Computed values

Zn3S2Se (P3m1)
functional: GW (G0W0@LDA)
theoretical band gap E$_{g}$: 2.3 eV

GeSb$_{2}$O$_{6}$ (#162)
functional: PBE
theoretical band gap E$_{g}$: 1.5 eV

Ta$_{6}$NbC$_{7}$ (#166)
functional: RPBE
density of states within about 0.4 eV of the Fermi energy: 0.309 states/eV per atom

AgCuBr2 (P3m1)
functional: LDA
lowest Γ-point phonon frequency excluding acoustic modes (imaginary reported as negative): 23.94 1/cm